DFT results

compound & system & method & remark & infrared intensity (per cell, field normal to the surface) [km/mol] \\
\hline
α-cristobalite SiO2(101) with 4.9 single silanols per nm² & band of the Si-O stretch of OH bonded to In and Si (one mode per cell) at the reacting site after the step O-SiMe3* + InMe3 → O-InMe2* + SiMe4 (earlier: SiMe3(NMe2) binds at O-H and loses NMe2 as HNMe2), 1.6 nm² cell & PBEsol & not checked against measurements; another conformer than in r2SCAN+rVV10; the product may have lower forms & 56 \\
β-Si3N4(0001) with 6.0 NH2 and 6.0 NH per nm² & band of the antisymmetric N-H stretch of NH2 bonded to Hf (one mode per cell) at the reacting site before the step N-Hf(NH2)(NEtMe)2* + NH3 → N-Hf(NH2)2(NEtMe)* + HNEtMe (earlier: Hf(NEtMe)4 binds at N-H and loses NEtMe as HNEtMe, then NH3 replaces the grafted group's NEtMe with NH2, releasing HNEtMe), 1.5 nm² cell & r²SCAN+rVV10 & not checked against measurements & 0.0 \\
H-terminated Si(001)-(2×1) & band of the twist of BH2 bonded to Ge and Si (mixed with the Ge-B stretch of BH2 bonded to Ge and Si; one mode per cell) at the reacting site after the step BH3(g) + H* → BH2* + H2(g) (at a surface Ge atom next to Si), cell covering 2.4 square nanometres & r²SCAN+rVV10 & not checked against measurements; the product may have lower forms & 0.0 \\
adsorbate-free (-111) face of monoclinic-phase HfO$_{2}$ & band of the antisymmetric Mo-Cl stretch of Cl bonded to Hf and Mo (mixed with the skeletal bend at Mo bonded to four Cl and two O; one mode per cell) at the reacting site after the step MoCl5 → MoCl4* + Cl*, cell covering 1.3 square nanometres & r²SCAN+rVV10 & not checked against measurements; the product may have lower forms; less sure, as it couples to atoms that were held & 0.3 \\